First-principles data

Task: estimate the r2SCAN+rVV10 result for N2O on hydroxylated wurtzite ZnO(0001) (5.6 bridging OH/nm²) (intact molecule, surface coverage 0.92 nm^-2) (remark: the slab has an unscreened polarization field).
Answer: shortest nonbonded distance from adsorbate O to surface Zn 2.89 Å, largest change in N-O bond length on adsorption 0.001 Å and largest change in N-N bond length on adsorption 0.000 Å